First-principles data

ZrSi64 (P-43m); DFT (r2SCAN); rms displacement along one axis at 0 K (Zr): 0.034 Å; rms displacement along one axis at 0 K (Si): 0.049 Å
ZnCoSnO4 (Imma); r2SCAN+U; rms displacement along one axis at 0 K (Zn): 0.041 Å; rms displacement along one axis at 0 K (Co): 0.040 Å; rms displacement along one axis at 0 K (Sn): 0.030 Å; rms displacement along one axis at 0 K (O): 0.052 Å
MnTi(SO4)3 (R3c); r2SCAN+U; rms displacement along one axis at 0 K (Mn): 0.047 Å; rms displacement along one axis at 0 K (Ti): 0.039 Å; rms displacement along one axis at 0 K (S): 0.042 Å; rms displacement along one axis at 0 K (O): 0.065 Å
DyAsSe (Pnma); DFT (r2SCAN); rms displacement along one axis at 0 K (Dy): 0.033 Å; rms displacement along one axis at 0 K (As): 0.042 Å; rms displacement along one axis at 0 K (Se): 0.039 Å
SrPdGa3 (Cmcm); DFT (r2SCAN); rms displacement along one axis at 0 K (Sr): 0.042 Å; rms displacement along one axis at 0 K (Pd): 0.040 Å; rms displacement along one axis at 0 K (Ga): 0.045 Å
fluorite-type HgF2; DFT (r2SCAN); rms displacement along one axis at 0 K (Hg): 0.034 Å; rms displacement along one axis at 0 K (F): 0.070 Å
FeHfSbO6 (P42nm); r2SCAN+U; rms displacement along one axis at 0 K (Fe): 0.039 Å; rms displacement along one axis at 0 K (Hf): 0.028 Å; rms displacement along one axis at 0 K (Sb): 0.028 Å; rms displacement along one axis at 0 K (O): 0.053 Å
Fe2VSi (Fm-3m); DFT (r2SCAN); rms displacement along one axis at 0 K (Fe): 0.038 Å; rms displacement along one axis at 0 K (V): 0.037 Å; rms displacement along one axis at 0 K (Si): 0.045 Å
ordered Sc2Te2.5S0.5 (C2/m); r2SCAN+rVV10; rms displacement along one axis at 0 K (Sc): 0.051 Å; rms displacement along one axis at 0 K (Te): 0.040 Å; rms displacement along one axis at 0 K (S): 0.053 Å
Ca4Sn3GeN8 (R-3m); DFT (r2SCAN); rms displacement along one axis at 0 K (Ca): 0.044 Å; rms displacement along one axis at 0 K (Sn): 0.030 Å; rms displacement along one axis at 0 K (Ge): 0.041 Å; rms displacement along one axis at 0 K (N): 0.054 Å
beta-YF3-type GdF3; DFT (r2SCAN); rms displacement along one axis at 0 K (Gd): 0.030 Å; rms displacement along one axis at 0 K (F): 0.060 Å
m-LaNbO4; DFT (r2SCAN); rms displacement along one axis at 0 K (La): 0.033 Å; rms displacement along one axis at 0 K (Nb): 0.035 Å; rms displacement along one axis at 0 K (O): 0.060 Å
ordered Hg0.5Zn0.5Te (I-42d); r2SCAN+rVV10; rms displacement along one axis at 0 K (Hg): 0.046 Å; rms displacement along one axis at 0 K (Zn): 0.051 Å; rms displacement along one axis at 0 K (Te): 0.041 Å
Ru2HfSi (Fm-3m); DFT (r2SCAN); rms displacement along one axis at 0 K (Ru): 0.030 Å; rms displacement along one axis at 0 K (Hf): 0.026 Å; rms displacement along one axis at 0 K (Si): 0.049 Å
ZnSc2Se4 spinel; DFT (r2SCAN); rms displacement along one axis at 0 K (Zn): 0.048 Å; rms displacement along one axis at 0 K (Sc): 0.048 Å; rms displacement along one axis at 0 K (Se): 0.042 Å
TbBi2O4I (P4/mmm); DFT (r2SCAN); rms displacement along one axis at 0 K (Tb): 0.032 Å; rms displacement along one axis at 0 K (Bi): 0.030 Å; rms displacement along one axis at 0 K (O): 0.056 Å; rms displacement along one axis at 0 K (I): 0.044 Å
TiRuIrAl (F-43m); DFT (r2SCAN); rms displacement along one axis at 0 K (Ti): 0.037 Å; rms displacement along one axis at 0 K (Ru): 0.030 Å; rms displacement along one axis at 0 K (Ir): 0.026 Å; rms displacement along one axis at 0 K (Al): 0.046 Å
CuAs2O4 (P42/mbc); DFT (r2SCAN); rms displacement along one axis at 0 K (Cu): 0.046 Å; rms displacement along one axis at 0 K (As): 0.045 Å; rms displacement along one axis at 0 K (O): 0.065 Å
YBr3 (R-3); r2SCAN+rVV10; rms displacement along one axis at 0 K (Y): 0.047 Å; rms displacement along one axis at 0 K (Br): 0.055 Å
C2H2N8O3Pb (C2/c); r2SCAN+rVV10; rms displacement along one axis at 0 K (Pb): 0.039 Å; rms displacement along one axis at 0 K (C): 0.056 Å; rms displacement along one axis at 0 K (O): 0.071 Å; rms displacement along one axis at 0 K (N): 0.061 Å; rms displacement along one axis at 0 K (H): 0.147 Å
NbBr4 (C2/m); r2SCAN+rVV10; rms displacement along one axis at 0 K (Nb): 0.039 Å; rms displacement along one axis at 0 K (Br): 0.050 Å
CaRh2Ge2 (I4/mmm); DFT (r2SCAN); rms displacement along one axis at 0 K (Ca): 0.052 Å; rms displacement along one axis at 0 K (Rh): 0.034 Å; rms displacement along one axis at 0 K (Ge): 0.038 Å
CuNbO3F (P-1); DFT (r2SCAN); rms displacement along one axis at 0 K (Cu): 0.043 Å; rms displacement along one axis at 0 K (Nb): 0.032 Å; rms displacement along one axis at 0 K (O): 0.059 Å; rms displacement along one axis at 0 K (F): 0.062 Å
Pb2YSbO6 (C2/c); DFT (r2SCAN); rms displacement along one axis at 0 K (Pb): 0.036 Å; rms displacement along one axis at 0 K (Y): 0.035 Å; rms displacement along one axis at 0 K (Sb): 0.029 Å; rms displacement along one axis at 0 K (O): 0.062 Å
ZnNiFe4O8 (R3m); r2SCAN+U; rms displacement along one axis at 0 K (Zn): 0.040 Å; rms displacement along one axis at 0 K (Ni): 0.042 Å; rms displacement along one axis at 0 K (Fe): 0.039 Å; rms displacement along one axis at 0 K (O): 0.053 Å
gamma-LiFeO2 (I41/amd); r2SCAN+U; rms displacement along one axis at 0 K (Li): 0.091 Å; rms displacement along one axis at 0 K (Fe): 0.039 Å; rms displacement along one axis at 0 K (O): 0.054 Å
NaAgO (I4/mmm); DFT (r2SCAN); rms displacement along one axis at 0 K (Na): 0.064 Å; rms displacement along one axis at 0 K (Ag): 0.045 Å; rms displacement along one axis at 0 K (O): 0.059 Å
HoAgTe2 (P-421m); r2SCAN+rVV10; rms displacement along one axis at 0 K (Ag): 0.053 Å; rms displacement along one axis at 0 K (Ho): 0.038 Å; rms displacement along one axis at 0 K (Te): 0.040 Å
Ba2CuZn2P3 (P63/mmc); DFT (r2SCAN); rms displacement along one axis at 0 K (Ba): 0.038 Å; rms displacement along one axis at 0 K (Cu): 0.047 Å; rms displacement along one axis at 0 K (Zn): 0.048 Å; rms displacement along one axis at 0 K (P): 0.051 Å
Ca2ZrSe4 (Pbam); r2SCAN+rVV10; rms displacement along one axis at 0 K (Ca): 0.056 Å; rms displacement along one axis at 0 K (Zr): 0.045 Å; rms displacement along one axis at 0 K (Se): 0.043 Å
CaLaNS (R3m); DFT (r2SCAN); rms displacement along one axis at 0 K (Ca): 0.052 Å; rms displacement along one axis at 0 K (La): 0.034 Å; rms displacement along one axis at 0 K (N): 0.065 Å; rms displacement along one axis at 0 K (S): 0.051 Å
ullmannite-type PdSbS (P213); DFT (r2SCAN); rms displacement along one axis at 0 K (Pd): 0.037 Å; rms displacement along one axis at 0 K (Sb): 0.036 Å; rms displacement along one axis at 0 K (S): 0.051 Å